Calculated properties

When SiH2F2 adsorbed on Mo/Si-terminated tetragonal MoSi2(110) is calculated with detailed balance with unit sticking on optB88-vdW//rev-vdW-DF2 (remark: the same calculation in rev-vdW-DF2 missed its lab check on binding energies), the log10 of the desorption rate constant in s⁻¹ (200 °C) is 4.4, the log10 of the desorption rate constant in s⁻¹ (300 °C) is 6.5 and the log10 of the desorption rate constant in s⁻¹ (400 °C) is 7.9.
We ran r2SCAN+rVV10//rev-vdW-DF2 on CH3CHC* dissociation to CH2CHC* + H* at the (110) surface of molybdenum (remark: not checked against measurements) and found that its reaction energy (each species adsorbed separately) is -0.63 eV.
When the gas-phase dissociation SiH(OEt) → Si(OEt) + H is calculated with r2SCAN-D4//ωB97X-D3(BJ) (remark: not checked against measurements), the bond dissociation energy at 0 K is 3.03 eV.
When R3m InGaZnO4 with 11.1% of the In atoms replaced by Tl (1.4×10²¹ cm⁻³) (Ga and Zn on separate crystal planes, periodically arranged neutral dopants, cell fixed to the undoped r2SCAN one, spin-orbit interaction omitted) is calculated with r2SCAN (remark: not checked against measurements), the dopant scattering potential for electrons (rms matrix element times cell volume, between states 0.73 Å⁻¹ apart and 1.51 eV from the band edge) is 120 eV Å³.
We ran DD-r2SCAN on the Mg_Al-B_Al associate in AlN (charge-state-specific ground-state geometry) (remark: not checked against measurements) and found that its relaxation volume (charge -1, Fermi level at the valence band top) is -5.1 Å³, its relaxation volume (charge -1, Fermi level at the conduction band bottom) is -12.1 Å³, its slope of the formation energy with tensile biaxial strain in the (001) plane (charge -1, Fermi level at the valence band top) is -22 meV/%, its slope of the formation energy with tensile strain under uniaxial stress along [100] (charge -1, Fermi level at the valence band top, minimum over orientations) is -22 meV/% and its slope of the formation energy with tensile strain under uniaxial stress along [100] (charge -1, Fermi level at the valence band top, maximum over orientations) is 4 meV/%.
When interstitial Mg in cubic Y2O3 (space group Ia-3) is calculated with HSE06, the distance from the Mg atom to its nearest neighbour, O (charge +2) is 1.91 Å, the distance from the Mg atom to its nearest neighbour, O (charge +1) is 1.89 Å and the distance from the Mg atom to its nearest neighbour, O (charge 0) is 1.88 Å.
We ran B3LYP-D4/C-PCM on the first transition state in the aqueous cleavage of the Si-Si bond of SiH3-SiH3 (a cluster model of silicon) by OH⁻ with N(CH3)4⁺ (3 further explicit waters, etchant at 1 mol/L, its parts already together, associative path; at this point: Si-O forms) and found that its Si-Si distance (bond to the leaving group) is 2.336 Å, its magnitude of the imaginary frequency is 103 cm-1, its Si-O distance (forming bond) is 2.341 Å and its angle between the forming bond and the bond to the leaving group is 78 degrees.
We ran r2SCAN+rVV10 on an adsorbed magnesium cluster of 6 atoms on clean α-Al2O3(0001) (lowest-energy flat-lying configuration) (remark: the flat form isn't level) and found that its shortest Mg-Mg distance within the cluster is 3.04 Å, its shortest distance to a surface O atom is 1.98 Å, its net Hirshfeld spin moment on the cluster is 0.0 μB and its adhesion energy against the free cluster frozen in this shape (positive if bound) is 9.95 eV.